DFT results

N diffusion along the Σ11 (332)[1-10] symmetric tilt grain boundary in bcc Ta / GGA-PBEsol (remark: the same calculation in r2SCAN missed its lab check) / energy barrier for interstitial nitrogen migration parallel to [1-10] 2.24 eV / energy barrier for interstitial nitrogen migration parallel to [11-3] 2.00 eV
N diffusion along the (11-22)[1-100] symmetric tilt grain boundary in hcp Ru / RPBE (remark: the same calculation in r2SCAN missed its lab check) / energy barrier for interstitial nitrogen migration parallel to [1-100] 0.96 eV / energy barrier for interstitial nitrogen migration parallel to [11-2-3] 0.81 eV
grain-boundary diffusion of N in the Σ9 (221)[1-10] symmetric tilt boundary of bcc Mo / GGA-PBEsol (remark: the same calculation in r2SCAN missed its lab check) / energy barrier for interstitial nitrogen migration parallel to [1-10] 1.41 eV / energy barrier for interstitial nitrogen migration parallel to [11-4] 2.22 eV